First-principles data

the reaction MoO2(C2H5)Cl* → MoO2(C2H4)Cl* + H* on Mo(110)
functional: RPBE//rev-vdW-DF2
remark: this method puts whole depositions too far uphill
reaction energy at infinite separation of the adsorbed species: -0.42 eV

amorphous SiO2 with 4.1 OH groups per square nanometer, reaction O-H* + (O)2SiCl2* → (O)3SiCl* + HCl (later ligand exchange; following O-H* + SiCl4 → O-SiCl3* + HCl and then O-H* + O-SiCl3* → (O)2SiCl2* + HCl; the grafted Si is bonded to two O of the surface), slab model with a 1.45 nm² lateral cell
functional: r2SCAN+rVV10
remark: one patch of a glass that a learned potential made
R(H-Cl) in the transition-state geometry, new bond: 1.69 Å
R(Si-O) in the transition-state geometry, new bond: 1.80 Å
TS bond length of the O–H bond that is cleaved: 1.09 Å
TS bond length of the Si–Cl bond that is cleaved: 2.50 Å
lower bound on the imaginary vibrational wavenumber of the transition state: 230 1/cm